Computed values

* MgMn2Au3 in P4/mmm: GGA-PBEsol (remark: not the ground state) bulk modulus B 119 GPa
* Na2PbOTe in P4/mmm: vdW-DF2 C13 22.19 GPa, C33 78.99 GPa, C44 19.15 GPa, median of the optical transition energies 2.253 eV, Poisson's ratio (Voigt–Reuss–Hill average) 0.259, longitudinal wave speed cL in a polycrystal 3.560 km s⁻¹
* W3Pd in Pm-3n: PET-OMat-S (machine-learned potential) cell volume per atom 15.9 A^3/atom
* HgGa4P4S in R3m: r2SCAN meta-GGA calculated bandgap 1.62 eV
* ordered Sn0.125Ge0.75Si0.125 in P3m1, 1 GPa: PET-MAD-S 1.6 (machine-learned potential) cell volume per atom 23.7 A^3/atom
* Ca3HgF8 in Pm-3m: GGA-PBEsol harmonic mean of the directional hole effective masses 2.293 m_e, polycrystalline shear modulus in the Voigt-Reuss-Hill approximation 34.58 GPa, Young's modulus (Voigt–Reuss–Hill average) 92.07 GPa, ω_max(Γ) of the simulation cell 390.2 cm^-1, excess enthalpy over a mechanical mixture of Fm-3m CaF2 and Fm-3m HgF2 1.885 meV atom⁻¹, Poisson's ratio (Voigt–Reuss–Hill average) 0.331
* HfPt7 in Fm-3m: TM N(E) within ~0.2 eV of EF 0.988 states/eV per atom
* ordered LaMg0.5Cd0.5 in P4/mmm: HSE06 hybrid DFT N(E) within ~0.2 eV of EF 0.855 states/eV per atom, average band velocity magnitude at EF 3.262 10⁵ m/s, polycrystalline shear modulus in the Voigt-Reuss-Hill approximation 21.02 GPa, Young's modulus (Voigt–Reuss–Hill average) 53.34 GPa, C11 52.56 GPa, C12 30.40 GPa
* Cu2HgSnS2Se2 in Fmm2: GGA-PBEsol bulk modulus B 68 GPa
* rhombohedral antimony tritelluride in R-3m, uniaxially strained by -1.6% along [1-100]: HSE06+D3(BJ) (remark: doubtful: the gap is so narrow that the bands may be crossed or inverted) calculated Eg (direct) 0.111 eV
* Al3P2As in P3m1: HSE06 hybrid DFT me* 0.31 m_e
* Ag10PtAu in Fmmm: DFT-LDA N(E) within ~0.4 eV of EF 0.285 states/eV per atom
* Al2SiO5 in Pnnm: r2SCAN meta-GGA calculated bandgap 5.67 eV; vs observed: band gap = 9.2 eV (andalusite, 300 K, normal-incidence specular reflectance)
* Rb2AgIrF6 in Fm-3m: r2SCAN meta-GGA theoretical density 5.800 g/cm^3, mean NN distance 2.274 angstrom, unit-cell parameter a 8.750 angstrom, mean distance between the silver site and the 6 closest atoms 2.348 angstrom
* Cs2KRhH6 in Fm-3m: r2SCAN meta-GGA me* 0.80 m_e
* ZrSn2CuN in P4/mmm: r2SCAN meta-GGA cell volume per atom 18.7 A^3/atom